1. amorphous In-Zn-O with In:Zn = 5:1, O atom (bonded to 3 In and 1 Zn at 2.05 to 2.35 Å), quenched structure 7, no defects: r²SCAN (remark: such values missed their lab check; a learned potential made the glass) NQCC C_Q for ¹⁷O 1.92 MHz, electric field gradient asymmetry parameter 0.69
2. amorphous In-Zn-O with In:Zn = 1:2, O atom (bonded to 1 In and 3 Zn; 3.15 Å from the defect) at an O vacancy (charge 0; the missing O was bonded to 2 In and 1 Zn; nearest metals Zn at 1.6 Å, In at 1.7 Å, In at 1.8 Å, In at 3.3 Å and Zn at 3.6 Å): HSE06 on r²SCAN geometries (remark: such values missed their lab check; a learned potential made the glass) NQCC C_Q for ¹⁷O 2.40 MHz
3. amorphous mixed oxide of indium, gallium and zinc in the atomic proportions 3:2:1, O atom (bonded to 2 In and 1 Ga; 3.50 Å from the defect) at an O vacancy (charge +2; the missing O was bonded to 1 In and 2 Ga; nearest metals In at 2.3 Å, Ga at 2.3 Å, Ga at 2.4 Å, In at 2.9 Å and In at 3.4 Å): HSE06 on r²SCAN geometries (remark: such values missed their lab check; a learned potential made the glass; includes a lasting rearrangement of the glass) NQCC C_Q for ¹⁷O 4.64 MHz
4. amorphous In-Ga-O with In:Ga = 1:5, O atom (bonded to 3 Ga at 1.85 to 1.90 Å) (the 2nd highest in coupling of 3 such), quenched structure 7, no defects: r²SCAN (remark: such values missed their lab check; a learned potential made the glass) NQCC C_Q for ¹⁷O 5.88 MHz, electric field gradient asymmetry parameter 0.39